Computed values

SCAN+rVV10 gives ZrSe5 in Cmcm a formation energy of -0.78 eV atom⁻¹. PET-OMat-S (machine-learned potential) predicts that monoclinic BrCl$_{5}$Cs$_{2}$Pu in Cm has a formation energy of -2.09 eV atom⁻¹. SevenNet-l3i5 (machine-learned potential) predicts that monoclinic BiFO$_{2}$Pb in P2$_{1}$/m has a formation energy of -1.58 eV atom⁻¹. PBEsol gives KIn2TaSe4 in I-42m a formation energy of -0.64 eV atom⁻¹. PBEsol gives rhombohedral Na$_{2}$O$_{6}$SnTe in R3 a formation energy of -1.58 eV atom⁻¹. LDA predicts that double perovskite Ba$_{2}$NbO$_{6}$Sc in Fm$\bar{3}$m (remark: doubtful: it includes the strain energy of another functional's geometry) has a formation energy of -3.52 eV atom⁻¹. SevenNet-0 (machine-learned potential) predicts that orthorhombic FeP$_{4}$ in C222$_{1}$ has a formation energy of -0.44 eV atom⁻¹. vdW-DF-cx predicts that monoclinic Hf$_{2}$S$_{5}$SeTi in Cm (remark: doubtful: it includes the strain energy of another functional's geometry) has a formation energy of -1.67 eV atom⁻¹. HSE06 gives TiPtAuZn in I-4m2 (remark: doubtful: it includes the strain energy of another functional's geometry) a formation energy of -0.60 eV atom⁻¹. SevenNet-l3i5 (machine-learned potential) predicts that CuZn2BS4 in I-4 has a formation energy of -0.55 eV atom⁻¹. LDA predicts that trigonal InLiS$_{2}$ in P3m1 has a formation energy of -1.00 eV atom⁻¹. HSE06 gives trigonal Cd$_{3}$Hg$_{2}$MgS$_{6}$ in P3m1 a formation energy of -0.74 eV atom⁻¹. MS0 gives monoclinic C$_{2}$Ge$_{3}$Si$_{3}$ in Cm (remark: doubtful: it includes the strain energy of another functional's geometry) a formation energy of 0.30 eV atom⁻¹. r2SCAN+SOC gives tetragonal InScZr in I4mm a formation energy of -0.37 eV atom⁻¹. PET-OMAD-S (machine-learned potential) gives monoclinic Ge$_{3}$Pb$_{2}$ in C2/m a formation energy of 0.21 eV atom⁻¹. PET-OMat-S (machine-learned potential) gives rhombohedral AsLi$_{2}$Na in R3m a formation energy of -0.57 eV atom⁻¹.